Q: What does r2SCAN+rVV10 with HSE06 band edges give for I4/mmm Pt2Si(100) on P-3m1 BaMg2P2(0001) (remark: this method failed a lab check: a barrier's change between two metals on one substrate)?
A: The barrier height ΦBn is 0.372 eV and the barrier height ΦBp is 1.38 eV.

Task: estimate the HSE06 + SOC result for the InₓGa₁₋ₓAs (x = 0.75)–In₀.₅Ga₀.₅As₀.₈₁₂₅P₀.₁₈₇₅ heterointerface, (001) orientation, at the in-plane lattice constant of InP.
Answer: conduction band step from In₀.₇₅Ga₀.₂₅As to In₀.₅Ga₀.₅As₀.₈₁₂₅P₀.₁₈₇₅ 0.236 eV, valence band step from In₀.₅Ga₀.₅As₀.₈₁₂₅P₀.₁₈₇₅ to In₀.₇₅Ga₀.₂₅As 0.104 eV, calculated band gap Eg of In₀.₇₅Ga₀.₂₅As 0.448 eV and calculated band gap Eg of In₀.₅Ga₀.₅As₀.₈₁₂₅P₀.₁₈₇₅ 0.789 eV

Q: What does r2SCAN+rVV10 with HSE06 band edges give for cubic SrO(100) grown on orthorhombic SrBi₂Ta₂O₉(100)?
A: The valence band step from SrBi₂Ta₂O₉ to SrO is 0.793 eV and the conduction band step from SrBi₂Ta₂O₉ to SrO is 1.83 eV.

Task: estimate the HSE06 + SOC result for the AlAs₁₋ₓSbₓ (x = 0.125)–InₓAl₁₋ₓAs (x = 0.1875) heterointerface, (001) orientation, at the in-plane lattice constant of AlAs.
Answer: conduction band step from AlAs₀.₈₇₅Sb₀.₁₂₅ to In₀.₁₈₇₅Al₀.₈₁₂₅As 0.104 eV, valence band step from In₀.₁₈₇₅Al₀.₈₁₂₅As to AlAs₀.₈₇₅Sb₀.₁₂₅ 0.119 eV, calculated band gap Eg of AlAs₀.₈₇₅Sb₀.₁₂₅ 1.65 eV and calculated band gap Eg of In₀.₁₈₇₅Al₀.₈₁₂₅As 1.87 eV

Q: What does r2SCAN+rVV10 give for the hexagonal Tc(0001)/hexagonal Li₃As(0001) interface (remark: this method failed a lab check: work of separation)?
A: The work of separation is 1.54 J/m2.

Q: What does r2SCAN+rVV10 with HSE06 band edges give for Pnma BiF3(101) on Fd-3m Ge(111)?
A: The valence band step from Ge to BiF₃ is -5.12 eV.

Task: estimate the r2SCAN+rVV10 with HSE06 band edges result for rhombohedral LiCoO₂(101̄4) grown on chalcopyrite AgInTe₂(001).
Answer: valence band step from AgInTe₂ to LiCoO₂ -1.73 eV and conduction band step from AgInTe₂ to LiCoO₂ 1.73 eV

Task: estimate the a dielectric-dependent hybrid + SOC result for SrZr0.5Ti0.5O3/KNbO3 on SrHf0.5Sn0.5O3(001).
Answer: valence band step from KNbO₃ to SrZr₀.₅Ti₀.₅O₃ -0.465 eV, calculated band gap Eg of SrZr₀.₅Ti₀.₅O₃ 4.47 eV and calculated band gap Eg of KNbO₃ 2.76 eV

Q: What does r2SCAN+rVV10 with HSE06 band edges give for single-layer MoSSe (S side down) supported on Ta₂Se (remark: this method failed a lab check: a barrier's change between two contacts, against spectra)?
A: The barrier height ΦBn is 0.145 eV and the barrier height ΦBp is 1.80 eV.

Q: What does r2SCAN+rVV10 give for P21/m Ta2Se3(10-1) on P42/nmc HfO2(001), fit 2?
A: The shortest nearest-neighbor distance across the interface is 2.95 Å and the interface dipole potential step ΔV is -0.0773 eV.

Task: estimate the r2SCAN result for Ru₂Si deposited on InGaAs₂(110).
Answer: interfacial energy per unit area (γ_int) 1.06 J/m2

Q: What does r2SCAN+rVV10 give for the fcc Ag(111)/orthorhombic Sr₂Sn(001) interface, fit 4 (remark: this method failed a lab check: work of separation)?
A: The work of separation is 1.34 J/m2.

Task: estimate the r2SCAN+rVV10 with HSE06 band edges result for I41/amd Mg2NF(001) on Pn-3m Cu2O(110).
Answer: valence band step from Cu₂O to Mg₂NF -0.739 eV and conduction band step from Cu₂O to Mg₂NF 0.982 eV

Q: What does r2SCAN+rVV10 with HSE06 band edges give for single-layer TiS₃ supported on Pb(110) (remark: this method failed a lab check: a barrier's change between two contacts, against spectra)?
A: The barrier height ΦBn is 0.168 eV and the barrier height ΦBp is 0.947 eV.

Task: estimate the r2SCAN result for YSi on CdZnTe2(110).
Answer: interfacial energy per unit area (γ_int) -0.0316 J/m2

Task: estimate the r2SCAN result for Al₂GaInO₆ (C2/c).
Answer: rigidity modulus 66 GPa and Young's modulus (Y) 168 GPa

Q: What does r2SCAN+rVV10 give for C2/m MgV2O6(201) on P63/mmc K3Sb(0001)?
A: The work of separation is 0.917 J/m2, the shortest nearest-neighbor distance across the interface is 2.62 Å and the interface dipole potential step ΔV is 4.08 eV.

Q: What does r2SCAN+rVV10 with HSE06 band edges give for a PtTe₂/PtSTe van der Waals heterostructure (remark: this method failed a lab check: barrier for holes)?
A: The valence band step from PtTe₂ to PtSTe is -0.507 eV.

Q: What does r2SCAN+rVV10 with HSE06 band edges give for cubic GaN(100) grown on tetragonal AgLaOS(001)?
A: The valence band step from AgLaOS to GaN is 0.273 eV and the conduction band step from AgLaOS to GaN is 0.883 eV.

Task: estimate the r2SCAN+rVV10 result for P-3m1 SnSe2(0001) on I-42d CuInS2(101).
Answer: work of separation 0.262 J/m2, shortest nearest-neighbor distance across the interface 2.38 Å and interface dipole potential step ΔV 0.175 eV

Q: What does r2SCAN+rVV10 give for the rutile IrO₂(101)/cubic CdS(110) interface (remark: this method failed a lab check: work of separation)?
A: The work of separation is 1.01 J/m2.

Q: What does r2SCAN+rVV10 with HSE06 band edges give for Fm-3m SrS(100) on P63mc CdSe(10-10)?
A: The valence band step from CdSe to SrS is -0.776 eV and the conduction band step from CdSe to SrS is 1.18 eV.

Task: estimate the HSE06 + SOC result for the MgₓZn₁₋ₓO (x = 0.125)–ZnO heterointerface, (101̄0) orientation, at the in-plane lattice constant of GaN.
Answer: conduction band step from Mg₀.₁₂₅Zn₀.₈₇₅O to ZnO -0.166 eV, calculated band gap Eg of Mg₀.₁₂₅Zn₀.₈₇₅O 2.74 eV and calculated band gap Eg of ZnO 2.47 eV

Task: estimate the r2SCAN+rVV10 result for the body-centered tetragonal In(110)/rutile RuO₂(101) interface, fit 4.
Answer: work of separation 1.81 J/m2, shortest nearest-neighbor distance across the interface 2.17 Å and work function of In minus that of RuO₂ -1.29 eV